First-principles data

* VBr3 [C2/c]: r²SCAN+U+rVV10 calculated band gap 1.42 eV
* AcBe2CsF8 [R-3]: r2SCAN electrons per atom (filled shells, Cs 5p) 5.9, band centre from the valence band top (filled shells, Cs 5p) -3.79 eV, electrons per atom (filled shells, Ac 6d) 0.8, band centre from the valence band top (filled shells, Ac 6d) -2.83 eV, electrons per atom (filled shells, Ac 5f) 0.4, band centre from the valence band top (filled shells, Ac 5f) -2.24 eV
* TiPd3In [C2/m]: r2SCAN interband ε2 (3 eV) 18, interband ε2 (5 eV) 7.5
* Ca4SeS3 [P2/c]: r2SCAN elastic constant (C11) 111 GPa, elastic constant (C12) 29.4 GPa, elastic constant (C13) 35.8 GPa, elastic constant (C22) 111 GPa, elastic constant (C23) 35.9 GPa, elastic constant (C33) 105 GPa
* Sn2CaBaO6 [Pmn21]: HSE06 calculated band gap 3.35 eV
* NiPbSr3O6 [R-3c]: r²SCAN+U shifted to the HSE06 gap calculated onset above band gap 0.69 eV, onset of direct absorption at 10 per μm 3.66 eV, direct absorption at 589 nm 0.00 per μm, efficiency of an ideal solar cell 0.5 μm thick by direct absorption 6.8 %
* EuMg2Si2 [I4/mmm]: r2SCAN site moments (Eu) 6.87 μB
* Cd3KRbO4 [Cm]: r2SCAN electron mass (along b) 0.24 m_e, electron mass (at 13° from c) 0.25 m_e, electron mass (at 13° from the normal to the bc plane) 0.33 m_e